Simulation summary

* intermetallic Pt4NiAu (space group No. 123): GGA-PBEsol (remark: doubtful) total magnetic moment per atom 0.22 μB per atom